First-principles data

MACE-MPA-0 (machine-learned potential) run on tetragonal BaCaRh2Ge2 (P4mm, tetragonal), substitutional As on the Ge site (site 2 of 2), on 1 of 8 sublattice sites (remark: doubtful: it relaxed to a cell whose proportions differ from the given one's by over 8%) finished: substitution energy E_sub = -0.32 eV